Simulation summary

formula & symmetry & case & theory & remark & result \\
\hline
MoVS$_4$ (molybdenum vanadium sulfide) & #187 & - & DFT (PBE) & - & net magnetic moment μ 0.1 Bohr magnetons per atom \\
ScGaN$_2$ (scandium gallium nitride) & #123 & - & SevenNet-l3i5 (machine-learned potential) & - & enthalpy of formation -1.0 eV per atom \\
TiReTe$_4$ (titanium rhenium telluride) & #187 & P = 2 GPa & rev-vdW-DF2 & - & cell parameter a 3.638 angstrom; c lattice constant 13.12 angstrom; ρ$_{calc}$ 8.222 g/cm^3; mean nearest-neighbor separation 2.729 angstrom; average Te-site bond length (3 nearest neighbors) 2.729 angstrom \\
Al₄GaInN₆ & P3m1 & - & PET-OMat-S (machine-learned potential) & - & G$_{VRH}$ 104.9 GPa; E$_{VRH}$ 261.3 GPa; elastic constant C$_{11}$ 318.8 GPa; elastic constant C$_{12}$ 109.7 GPa; elastic constant C$_{13}$ 82.49 GPa; elastic constant C$_{33}$ 354.6 GPa \\
SnZn$_2$SiO$_6$ & #146 & - & DFT (PBE) & - & bulk modulus 123 GPa \\
Ag$_2$CoSnS$_4$ (silver cobalt tin sulfide) & #121 & - & MS2 & - & net magnetic moment μ 0.4 Bohr magnetons per atom \\
In2Al4N5Sb & P3m1 & -2% biaxial strain in the (0001) plane & DFT-LDA & - & D(E) averaged from about 0.4 eV below to about 0.4 eV above E$_F$ 0.112 states/eV per atom; E$_{strained}$ − E$_{unstrained}$ 12.11 meV per atom; direction-averaged in-plane stress σ$_{ip}$ (positive for tension) -7.207 GPa \\
Cd$_2$Sb$_2$Te$_5$ & #164 & under uniaxial strain of +2.25% in the [11$\bar{2}$0] direction & HSE06 hybrid DFT & doubtful: the step to a band edge, which was taken from another method's bands, may not hold here & calculated energy band gap 0.0 eV \\